Task: estimate the TM result for the (1 0 0) surface of SrPt2GaAl (I-4m2) (6.3 Å thick layer).
Answer: electronic DOS in a window of about ±0.2 eV centered on the Fermi energy 0.462 states/eV per atom

Task: estimate the PET-OMat-S (machine-learned potential) result for Ca6PdBi2 (P-62m).
Answer: G_Hill 18.48 GPa, Hill Young's modulus EH 46.46 GPa, C11 56.29 GPa, C12 19.61 GPa, C13 20.68 GPa and C33 52.16 GPa

Q: What does HSE06 hybrid DFT give for the (0 1 0) surface of RbNa4I5 (C2/m) (6.9 Å thick layer)?
A: The calculated minimum direct band gap is 3.899 eV.

Q: What does r2SCAN meta-GGA give for ScV2 (I4/mmm)?
A: The calculated VBM–CBM gap is 0.00 eV.

Task: estimate the HSE06+D3(BJ) result for BiBr3 (R-3).
Answer: C44 6.61 GPa and Voigt-Reuss-Hill Poisson ratio ν_VRH 0.285

Q: What does DFT (PBEsol) give for Cd2GeSe4 (Fmm2)?
A: The V/N is 27.7 Å³ per atom.

Q: What does AM05 give for Fe4Si3Ge5 (C2) (remark: doubtful: it includes the strain energy of another functional's geometry)?
A: The ΔHf is -0.11 eV per atom.

Q: What does DFT (PBEsol) give for TiTaNb3 (C2/m)?
A: The bulk modulus is 172 GPa.

Task: estimate the MACE-MPA-0 (machine-learned potential) result for Ru2Co3Ni9Zn2 (Fmm2).
Answer: V/N 11.7 Å³ per atom

Task: estimate the HSE06 hybrid DFT result for the (0 0 1) surface of Pd8GaGe2 (Immm) (17.4 Å thick layer) (remark: doubtful: it includes the strain energy of another functional's geometry).
Answer: surface energy γ 1.35 J/m2

Task: estimate the WC result for BaSrCrNbO6 (F-43m) (remark: not the ground state).
Answer: total magnetic moment per atom 0.30 μB/atom

Task: estimate the mTASK result for a two-dimensional structure of Pt4S3Se5 (Cm) (1 monolayer) (remark: doubtful).
Answer: valence band maximum below the vacuum level 5.71 eV